r²SCAN+U run on Fe3CoLi4O8 (#5) finished: largest atomic moment = 3.71 μB, magnetisation = 0.06 T, lead of parallel spins over the best other order = -250 meV per magnetic atom
r2SCAN run on TbNiAl (P-62m) finished: density = 7.53 g/cm³, energy above competing phases = 6 meV/atom, states at Fermi level = 0.77 per eV per atom
r²SCAN+rVV10 run on zinc-blende HgSe (F-43m) finished: density = 8.00 g/cm³, cohesive energy = 1.95 eV/atom, states at Fermi level = 0.007 per eV per atom [expt.: density = 8.25 g/cm³ (sphalerite), cohesive energy = 1.82 eV per atom (298 K)]
PBE run on Cs2S2O6 (P63mc) finished: net moment = 0.00 μB per atom